Simulation summary

Crystal  Symmetry  System  Theory  Remark  Result
Zn2TlKP2  P-3m1  -  vdW-DF-cx  -  heat of formation -0.25 eV/atom
Co2RuTa  P4/mmm  +2.4% axial strain along [100] at fixed cross-section  PBEsol  without LO-TO splitting  highest phonon wavenumber at q = 0 (without LO–TO splitting) 228 cm-1